We ran r²SCAN+rVV10 on the potassium magnesium tin sulfide K2MgSnS4 [I-42m, No. 121] and found that its formation energy at a particle size of 5 nm is -1.164 eV atom⁻¹.